Calculations on Na2GeBr2Cl2 in Cmmm (+1% uniaxial strain along [010]) with PBE0 yield a calculated bandgap energy of 4.38 eV. With LAK, we obtain for La₅Te in P4/mmm (with the lattice vectors of Y₅Te) a calculated bandgap energy of 0.00 eV. With PBEsol+DMFT, we obtain for TaTiCN in Pmm2 a calculated bandgap energy of 0.00 eV. With HSE06 hybrid DFT, we obtain for Ba₂AuCu in Fm3̄m (with the lattice vectors of Ca₂AuCu) a calculated bandgap energy of 0.00 eV.